Simulation summary

Crystal; Space group; experimental value; Functional; Result
Ag4CrGa3O32S8; C2/m, no. 12; -; r2SCANh; formation energy per atom -1.49 eV/atom
otavite (CCdO3); -; formation enthalpy -750.6 kJ/mol (otavite, 298 K); DFT-r2SCAN; formation energy per atom -1.51 eV/atom
weberite-type La3O7Ta; -; -; DFT-r2SCAN; "ρ 7.14 g/cm^3; energy relative to competing phases -52 meV per atom; cohesive energy 7.25 eV/atom"
Li2Se2Zn; P3m1, no. 156; -; r2SCAN+rVV10; "ρ 4.19 g/cm^3; energy relative to competing phases 34 meV per atom; cohesive energy 3.21 eV/atom"